Simulation summary

formula & system & theory & remark & Arrhenius E$_a$ of the reaction from the adsorbed state at 250 °C [eV] & log10(k/s⁻¹) from the adsorbed state at 250 °C & decadic logarithm of the reverse reaction rate constant, k in s⁻¹, at 250 °C & log10 of the reaction probability at 250 °C \\
\hline
amorphous SiO$_2$ with a methylated surface, used as a model of SiOCH, having 2.8 Si-CH$_3$ and 1.4 OH per square nanometer & reaction O-H* + GeH4 → O-GeH3* + H2, 1.45 nm² cell, gas at 10 Pa & transition-state theory on ωB97M-V//r²SCAN+rVV10 & r2SCAN+rVV10 missed its lab check on sticking probabilities; one patch of a glass that a learned potential made; the slab may have a lower form & 2.10 & -8.8 & -11.0 & -20.5 \\